Simulation summary

## tetragonal Au₂CaGe₂(001) (I4/mmm), half a plane of Au termination above Ge
DFT-r2SCAN results
work function φ: 4.71 eV

## BaNdInO4 (P21/c), (001) surface, ending in O over In, from the bulk band edges
DFT-HSE06 results
remark: 4f levels left out
CBM depth below vacuum: 1.77 eV

## Cr₀.₅Nb₁.₅AlC (P6₃/mmc), random mixed crystal
DFT-r2SCAN results
V/N: 13.9 Å^3/atom

## orthorhombic Pt₂Mo (Immm), neutral Pt vacancy, Pt-rich growth conditions
DFT-r2SCAN results
formation energy without structural relaxation: 2.59 eV
total moment difference (final − initial): 0.0 μ_B